We ran HSE on a neutral Cd vacancy (site 4 of 4) in Cd4SnS3Te2 (Cm) (30-atom cell) and found that its DOS within ~0.4 eV of EF is 0.189 states/eV per atom.
We ran vdW-DF-C09 on a sheet of CdSnSeTe (R3m) (1 layer) (remark: doubtful) and found that its ionization energy is 4.9 eV.
When a neutral La vacancy in La2ScFeO6 (P-1) (30-atom cell) is calculated with HSE (remark: not the ground state), the calculated gap between the highest occupied and lowest unoccupied levels is 1.425 eV, the net spin magnetic moment per cell is 12 μB and the maximum local spin moment is 3.447 μB.
When Ni4ScLa (No. 191) is calculated with PET-OMat-S (machine-learned potential), the formation energy per atom is -0.3 eV per atom.
When the (100) face of Zn2Mg2Sr (No. 139) (8.8 Å thin film) is calculated with HSEsol, the DOS within ~0.2 eV of EF is 0.628 states/eV per atom.
We ran SCAN+rVV10 on HfAuCu4 (F-43m) and found that its DOS within ~0.4 eV of EF is 0.418 states/eV per atom.
When an Au-on-Ni substitution in Al4Ni2Co (No. 166) (1 out of 8) is calculated with r²SCAN, the DOS within ~0.4 eV of EF is 0.273 states/eV per atom.
We ran GGA-PBEsol on Ga3In2P4As (No. 44) and found that its mh* (harmonic average over directions) is 0.151 m_0.
When the (110) face of Pt2Mo (No. 71) (11.3 Å thin film) is calculated with r2SCAN+SOC, the DOS within ~0.2 eV of EF is 0.783 states/eV per atom.
When NiCo3 (No. 139) is calculated with GGA-PBEsol, the magnetization M is 1.4 μB/atom.
When the (010) face of SnSr5Se6 (No. 12) (19.6 Å thin film) is calculated with r²SCAN, the ionization energy is 3.6 eV.
When Ni4PtFeMn4 (No. 83) is calculated with GGA-PBEsol, the lattice parameter a is 6.631 Å, the lattice constant c is 2.768 Å, the ρ_calc is 9.622 g/cm^3, the nearest-neighbor distance averaged over all atoms is 2.468 Å and the minimum interatomic distance is 2.440 Å.
When an In-on-Zn substitution in Nb2TiZnO8 (No. 3) (1 out of 4) is calculated with PET-OMat-S (machine-learned potential), the substitution energy E_sub is -0.4 eV.
When the (11-20) face of IrF3 (No. 167) (4.9 Å thin film) is calculated with HSE, the electron affinity is 5.4 eV.
We ran r²SCAN on a Sc-on-Ta substitution (7-fold site) in Ta3B4 (No. 71) (1 out of 15) and found that its DOS within ~0.4 eV of EF is 0.233 states/eV per atom.
We ran MACE-MPA-0 (machine-learned potential) on BaSr3S4 (P63/mmc) and found that its shear modulus (VRH average) is 25.19 GPa, its Hill-averaged Young's modulus is 63.71 GPa, its elastic stiffness constant C11 is 74.14 GPa, its elastic stiffness constant C12 is 32.77 GPa, its elastic stiffness constant C13 is 18.98 GPa and its elastic stiffness constant C33 is 119.9 GPa.
When ThLi2Br6 (No. 162) is calculated with MACE-MPA-0+D3(BJ) (machine-learned potential), the average volume per atom is 29 Å³/atom.
We ran HSE on Ru7Nb2Ta2Ti3 (No. 6) and found that its DOS within ~0.4 eV of EF is 0.324 states/eV per atom.
We ran PET-OMat-S+D3(BJ) (machine-learned potential) on a neutral Se-on-Sn antisite defect in Sn2HfSe6 (No. 164) (36-atom supercell, elemental reference states) and found that its defect formation energy is 1.6 eV.
When a neutral Ta vacancy defect in MnNb2Ta2 (No. 139) (25-atom supercell, elemental reference states) is calculated with optB86b-vdW (remark: doubtful: it includes the strain energy of another functional's geometry), the defect formation energy is 4.1 eV.
When YLuHf4C3N3 (P2/m) is calculated with SevenNet-l3i5 (machine-learned potential), the average volume per atom is 13 Å³/atom.
We ran r²SCAN on PtCs4O4 (No. 87) and found that its DOS within ~0.2 eV of EF is 1.005 states/eV per atom.
When BaSr2Si3O9 (R3m) is calculated with GGA-PBEsol, the ΔH_mix relative to BaSiO3 (R-3m) and SrSiO3 (R-3m) is 12.08 meV/atom.
We ran MS-B86bl on the (110) surface of Cr3Pd2 (I4/mmm) (7.8 Å film) (remark: doubtful: it includes the strain energy of another functional's geometry) and found that its surface energy is 2.1 J/m².